Simulation summary

Task: estimate the r2SCAN result for the (001) surface of Cs2HgBr (Cmcm) (7.7 Å film) (remark: doubtful).
Answer: N(E) within ~0.2 eV of EF 0.362 states/eV per atom

Q: What does HSE06 give for a neutral O self-interstitial in orthorhombic Mg2GeO4 (#55) (28-atom cell)?
A: The largest host-atom relaxation distance is 0.250 angstrom.

Task: estimate the PBEsol result for a (010) film of Ag3O4 (about 9 Å thick, with N for the outermost O).
Answer: nearest-neighbor distance averaged over all atoms 1.997 angstrom, vertical distance between the top and bottom atoms 7.689 angstrom and nearest-neighbor distance between a substituted site and the rest of the film 1.966 angstrom

Q: What does AM05 give for the (010) surface of Y2PdCuAl4 (Amm2) (10.6 Å film)?
A: The E_vac − EF is 3.60 eV.

Task: estimate the PBEsol result for orthorhombic V5InBC (#44).
Answer: isotropic aggregate VP 6.811 km s⁻¹, S-wave velocity of the polycrystalline material 3.531 km s⁻¹ and Debye temperature from elastic constants 511.6 K

Task: estimate the HSE06 result for a (10-10) surface slab of Mg2Co3Ga (about 8 Å thick (on the ordered crystal's own axes), with Cu for the outermost Co).
Answer: theoretical Eg 0.00 eV

Task: estimate the r2SCAN+SOC result for the (110) surface of NbWMo (I4mm) (11.2 Å film).
Answer: E_vac − EF 4.53 eV

Q: What does r2SCAN give for a Pb dopant on an In site (site 1 of 2) in monoclinic BaIn2O4 (#11) (1 in 8)?
A: The unit-cell parameter a is 6.444 angstrom, the lattice parameter b is 4.374 angstrom, the c-axis length is 8.143 angstrom, the mean dopant-site bond length (CN = 6) is 2.346 angstrom and the ΔV_atom/V_atom is 2.152 %.

Q: What does LDA give for monoclinic ordered Cd0.5Zn0.5O (#12)?
A: The theoretical Eg is 0.00 eV.

Task: estimate the PET-OMat-S+D3(BJ) (machine-learned potential) result for cubic TiAuAl (#216).
Answer: Voigt–Reuss–Hill shear modulus 57.21 GPa, E_VRH 148.6 GPa, elastic stiffness c11 180.6 GPa, elastic stiffness c12 93.92 GPa, elastic stiffness c44 68.90 GPa and isotropic Poisson ratio (VRH) 0.298

Task: estimate the HSE06 result for tetragonal ZrGa2Al (1 0 0) (#119) (3.9 Å film).
Answer: E_vac − EF 4.18 eV

Task: estimate the r2SCAN+D3(BJ)-ATM result for a Ga dopant on a Si site in a sheet of SiTe (1 in 18) (remark: doubtful).
Answer: E_vac − EF 4.52 eV

Q: What does r2SCAN+D3(BJ) give for a neutral vacant Ba site (12-fold site) in tetragonal Ba2SrMg (#99) (32-atom cell, from the pure elements) (remark: doubtful: it includes the strain energy of another functional's geometry)?
A: The ΔEf is 0.94 eV.

Q: What does r2SCAN+SOC give for tetragonal Y2Pd2In (1 0 0) (#127) (7.7 Å film)?
A: The surface energy per unit area is 1.41 J m⁻².

Q: What does HSE06 give for a Ge dopant on a Zn site (6-fold site) in ordered inverse spinel Zn2TiO4 (1 in 8)?
A: The theoretical maximum gap around the Fermi energy is 1.694 eV and the theoretical E_gap (HOMO-LUMO) is 1.502 eV.
In experiments on undoped Zn2TiO4 (cubic inverse spinel, Fd-3m), the optical gap is 3.56 eV (direct Tauc plot, phase assigned within multiphase powder, diffuse reflectance Tauc plot).

Task: estimate the HSE06 result for a (11-20) surface slab of LaAl2Ge2 (about 8 Å thick, with Mg for the outermost La).
Answer: theoretical Eg 0.00 eV